{"formula": "NaAlSe2", "sg": "C2/c, No. 15", "case": "I atom occupying a Se lattice site (ISe), 1 out of 16", "xc": "r²SCAN", "net spin moment of the cell [μB]": 0.999, "largest spin moment on one atom [μB]": 0.207}